We ran LAK on r²SCAN geometries on an O atom (bonded to 1 In, 1 Ga and 1 Zn; 3.04 Å from the defect) at an O vacancy holding one H (charge +1; as H on metal; the missing O was bonded to 1 In and 3 Zn; nearest metals Zn at 1.8 Å, Zn at 2.0 Å, In at 2.2 Å, Zn at 2.6 Å and Ga at 3.3 Å) in glassy InGaZnO₄ (remark: such values missed their lab check; a learned potential made the glass) and found that its ¹⁷O quadrupolar coupling constant C_Q is 4.29 MHz.

We ran r2SCAN on an O atom (bonded to 2 In, 1 Ga and 1 Zn; 3.62 Å from the defect) at an O vacancy holding two H (charge 0; as two H on metals; the missing O was bonded to 2 In, 1 Ga and 1 Zn; nearest metals In at 1.8 Å, Ga at 2.1 Å, Zn at 2.4 Å, In at 2.4 Å and In at 3.4 Å) in amorphous indium gallium zinc oxide with an atomic ratio of In:Ga:Zn = 2:3:1 (remark: such values missed their lab check; a learned potential made the glass) and found that its ¹⁷O quadrupolar coupling constant C_Q is 3.05 MHz and its η (EFG) is 0.25.

When an O atom (bonded to 3 Ga; 2.69 Å from the defect) at an O vacancy holding one H (charge -1; as H on metal; the missing O was bonded to 3 Ga; nearest metals Ga at 1.3 Å, Ga at 1.8 Å, Ga at 2.5 Å, Ga at 3.0 Å and Ga at 3.1 Å) in amorphous Ga2O3 is calculated with HSE06 on r²SCAN geometries (remark: such values missed their lab check; a learned potential made the glass; metals trap two of the electrons, and in HSE06 such forms are almost never as stable as charge +1), the ¹⁷O quadrupolar coupling constant C_Q is 6.19 MHz.

When an O atom (bonded to 2 In and 2 Ga; 3.32 Å from the defect) at interstitial H (charge +1; as a hydroxyl; nearest metals Ga at 2.4 Å, In at 2.7 Å, In at 2.8 Å, Ga at 3.1 Å and Ga at 3.3 Å) in amorphous indium-gallium oxide (1:1 In:Ga) is calculated with r2SCAN (remark: such values missed their lab check; a learned potential made the glass), the ¹⁷O quadrupolar coupling constant C_Q is -3.30 MHz and the η (EFG) is 0.36.

We ran LAK on r²SCAN geometries on an O atom (bonded to 1 In and 3 Zn; 2.45 Å from the defect) at an O vacancy (charge +2; the missing O was bonded to 1 Ga and 3 Zn; nearest metals Ga at 2.1 Å, Zn at 2.2 Å, Zn at 2.3 Å, Zn at 2.7 Å and Zn at 3.2 Å) in amorphous indium gallium zinc oxide with an atomic ratio of In:Ga:Zn = 2:1:2 (remark: such values missed their lab check; a learned potential made the glass; includes a lasting rearrangement of the glass) and found that its ¹⁷O quadrupolar coupling constant C_Q is -1.69 MHz.

When an O atom (bonded to 1 In and 3 Zn at 1.90 to 2.30 Å) in amorphous In-Zn oxide (In:Zn = 1:5) (defect-free, quenched sample 1) is calculated with r2SCAN (remark: such values missed their lab check; a learned potential made the glass), the ¹⁷O quadrupolar coupling constant C_Q is -2.03 MHz and the η (EFG) is 0.18.

We ran HSE06 on r²SCAN geometries on an O atom (bonded to 4 Zn at 1.92 to 1.97 Å) in amorphous indium-zinc oxide (1:3 In:Zn) (defect-free quenched configuration #3) (remark: such values missed their lab check; a learned potential made the glass) and found that its ¹⁷O quadrupolar coupling constant C_Q is 1.27 MHz.

When an O atom (bonded to 3 In and 1 Zn; 3.35 Å from the defect) (the higher in coupling of 2 such) at interstitial H (charge -1; as a hydroxyl; nearest metals Zn at 2.4 Å, Zn at 2.4 Å, Zn at 2.5 Å, In at 2.8 Å and In at 2.9 Å) in amorphous indium gallium zinc oxide with an atomic ratio of In:Ga:Zn = 3:1:2 is calculated with r2SCAN (remark: such values missed their lab check; a learned potential made the glass; metals trap two of the electrons, and in HSE06 such forms are almost never as stable as charge +1), the ¹⁷O quadrupolar coupling constant C_Q is 1.57 MHz and the η (EFG) is 0.76.

When an O atom (bonded to 3 In; 3.34 Å from the defect) at interstitial H (charge -1; as a hydroxyl; nearest metals In at 2.6 Å, Zn at 2.7 Å, In at 2.7 Å, In at 2.7 Å and Zn at 2.8 Å) in amorphous In-Zn oxide (In:Zn = 2:1) is calculated with LAK on r²SCAN geometries (remark: such values missed their lab check; a learned potential made the glass; it may ionize in a larger cell; metals trap two of the electrons, and in HSE06 such forms are almost never as stable as charge +1), the ¹⁷O quadrupolar coupling constant C_Q is 4.67 MHz.

We ran r2SCAN on an O atom (bonded to 1 In, 1 Ga and 2 Zn at 1.83 to 2.30 Å) in amorphous indium gallium zinc oxide with an atomic ratio of In:Ga:Zn = 1:3:2 (defect-free quenched configuration #5) (remark: such values missed their lab check; a learned potential made the glass) and found that its ¹⁷O quadrupolar coupling constant C_Q is -3.21 MHz and its η (EFG) is 0.42.

When an O atom (bonded to 4 In at 2.07 to 2.20 Å) in amorphous indium gallium zinc oxide with an atomic ratio of In:Ga:Zn = 4:1:1 (defect-free quenched configuration #1) is calculated with r2SCAN (remark: such values missed their lab check; a learned potential made the glass; the sign means little, as η is near 1), the ¹⁷O quadrupolar coupling constant C_Q is -1.01 MHz and the η (EFG) is 0.94.

When an O atom (bonded to 1 Ga and 2 Zn at 1.85 to 2.01 Å) in amorphous In-Ga-Zn oxide (In:Ga:Zn = 2:2:1) (defect-free, quenched sample 2) is calculated with r2SCAN (remark: such values missed their lab check; a learned potential made the glass; the sign means little, as η is near 1), the ¹⁷O quadrupolar coupling constant C_Q is -4.53 MHz and the η (EFG) is 0.91.

When an O atom (bonded to 3 In and 1 Ga at 1.87 to 2.29 Å) in amorphous indium gallium zinc oxide with an atomic ratio of In:Ga:Zn = 3:2:1 (defect-free quenched configuration #2) is calculated with LAK on r²SCAN geometries (remark: such values missed their lab check; a learned potential made the glass), the ¹⁷O quadrupolar coupling constant C_Q is 2.11 MHz.

When an O atom (bonded to 2 In and 2 Zn; 2.66 Å from the defect) at an O vacancy (charge 0; the missing O was bonded to 1 In and 3 Zn; nearest metals In at 1.2 Å, Zn at 2.0 Å, Zn at 2.4 Å, Zn at 2.8 Å and Zn at 3.3 Å) in amorphous indium gallium zinc oxide with an atomic ratio of In:Ga:Zn = 3:1:1 is calculated with LAK on r²SCAN geometries (remark: such values missed their lab check; a learned potential made the glass), the ¹⁷O quadrupolar coupling constant C_Q is 3.77 MHz.

When an O atom (neighbours Ga at 1.92 Å (which has 4 O), Zn at 1.94 Å (4 O), Zn at 1.99 Å (4 O), Zn at 2.06 Å (4 O); 2.96 Å from the defect) at interstitial H (charge -1; as H on metal; nearest metals Zn at 1.7 Å, In at 2.0 Å, Zn at 2.4 Å, Zn at 3.1 Å and Ga at 3.3 Å) in amorphous indium gallium zinc oxide with an atomic ratio of In:Ga:Zn = 1:1:4 is calculated with LAK on r²SCAN geometries (remark: such values missed their lab check; a learned potential made the glass; usually not the lowest form at this charge), the ¹⁷O quadrupolar coupling constant C_Q is 0.90 MHz and the η (EFG) is 0.68.

When an O atom (bonded to 2 In and 2 Zn; 3.69 Å from the defect) at interstitial H (charge -1; as a hydroxyl; nearest metals Zn at 2.3 Å, Zn at 2.4 Å, Zn at 2.5 Å, In at 2.8 Å and Zn at 3.0 Å) in amorphous In-Zn oxide (In:Zn = 1:2) is calculated with HSE06 on r²SCAN geometries (remark: such values missed their lab check; a learned potential made the glass; metals trap two of the electrons, and in HSE06 such forms are almost never as stable as charge +1), the ¹⁷O quadrupolar coupling constant C_Q is -3.51 MHz.

When an O atom (bonded to 3 In and 1 Zn; 3.03 Å from the defect) at interstitial H (charge -1; as H on metal; nearest metals In at 1.9 Å, Zn at 1.9 Å, Zn at 3.0 Å, In at 3.1 Å and In at 3.3 Å) in amorphous In-Ga-Zn oxide (In:Ga:Zn = 5:1:6) is calculated with HSE06 on r²SCAN geometries (remark: such values missed their lab check; a learned potential made the glass; usually not the lowest form at this charge), the ¹⁷O quadrupolar coupling constant C_Q is -3.96 MHz.

When an O atom (bonded to 2 Ga and 1 Zn; 3.14 Å from the defect) at interstitial H (charge -1; as a hydroxyl; nearest metals Ga at 2.4 Å, Zn at 2.5 Å, Zn at 2.5 Å, Zn at 2.6 Å and Zn at 3.0 Å) in amorphous gallium-zinc oxide (1:2 Ga:Zn) is calculated with r2SCAN (remark: such values missed their lab check; a learned potential made the glass; it may ionize in a larger cell; metals trap two of the electrons, and in HSE06 such forms are almost never as stable as charge +1), the ¹⁷O quadrupolar coupling constant C_Q is 5.36 MHz and the η (EFG) is 0.46.

When an O atom (bonded to 1 In and 2 Ga; 2.40 Å from the defect) at interstitial H (charge -1; as a hydroxyl; nearest metals Ga at 2.4 Å, Ga at 2.4 Å, Ga at 2.5 Å, In at 2.7 Å and In at 2.9 Å) in amorphous indium gallium zinc oxide with an atomic ratio of In:Ga:Zn = 1:4:1 is calculated with r2SCAN (remark: such values missed their lab check; a learned potential made the glass; metals trap two of the electrons, and in HSE06 such forms are almost never as stable as charge +1; includes a lasting rearrangement of the glass), the ¹⁷O quadrupolar coupling constant C_Q is 5.92 MHz and the η (EFG) is 0.38.

When an O atom (bonded to 3 In and 1 Zn; 3.51 Å from the defect) at interstitial H (charge -1; as H on metal; nearest metals In at 1.7 Å, In at 2.2 Å, Zn at 2.3 Å, Zn at 3.4 Å and In at 3.5 Å) in amorphous indium gallium zinc oxide with an atomic ratio of In:Ga:Zn = 10:1:1 is calculated with HSE06 on r²SCAN geometries (remark: such values missed their lab check; a learned potential made the glass; usually not the lowest form at this charge; includes a lasting rearrangement of the glass), the ¹⁷O quadrupolar coupling constant C_Q is 2.91 MHz.

We ran LAK on r²SCAN geometries on an O atom (bonded to 1 Ga and 2 Zn; 2.53 Å from the defect) at an O vacancy holding one H (charge -1; as H on metal; the missing O was bonded to 2 In and 1 Zn; nearest metals In at 1.7 Å, In at 2.1 Å, Zn at 2.1 Å, In at 3.4 Å and In at 3.5 Å) in amorphous indium gallium zinc oxide with an atomic ratio of In:Ga:Zn = 4:2:3 (remark: such values missed their lab check; a learned potential made the glass; metals trap two of the electrons, and in HSE06 such forms are almost never as stable as charge +1) and found that its ¹⁷O quadrupolar coupling constant C_Q is 4.02 MHz.

When an O atom (bonded to 1 Ga and 3 Zn at 1.87 to 2.13 Å) in amorphous indium gallium zinc oxide with an atomic ratio of In:Ga:Zn = 1:3:6 (defect-free quenched configuration #4) is calculated with r2SCAN (remark: such values missed their lab check; a learned potential made the glass), the ¹⁷O quadrupolar coupling constant C_Q is 0.78 MHz and the η (EFG) is 0.76.

When an O atom (bonded to 3 In and 1 Ga; 3.45 Å from the defect) at interstitial H (charge -1; as H on metal; nearest metals In at 1.8 Å, Zn at 2.0 Å, In at 2.8 Å, In at 2.9 Å and Ga at 2.9 Å) in amorphous In-Ga-Zn oxide (In:Ga:Zn = 2:1:1) is calculated with HSE06 on r²SCAN geometries (remark: such values missed their lab check; a learned potential made the glass; usually not the lowest form at this charge), the ¹⁷O quadrupolar coupling constant C_Q is 4.23 MHz.

When an O atom (bonded to 4 In; 2.66 Å from the defect) at an O vacancy holding two H (charge +2; as one H on metal and a hydroxyl; the missing O was bonded to 3 In; nearest metals In at 2.1 Å, In at 2.1 Å, In at 2.3 Å, In at 3.4 Å and In at 3.6 Å) in amorphous indium-zinc oxide (5:1 In:Zn) is calculated with LAK on r²SCAN geometries (remark: such values missed their lab check; a learned potential made the glass; includes a lasting rearrangement of the glass), the ¹⁷O quadrupolar coupling constant C_Q is -1.70 MHz.